According to r²SCAN, the (311) surface of Sc2Ir5SiB2 (space group P4/mbm) (another cut) has a surface energy per unit area of 2.08 J/m^2.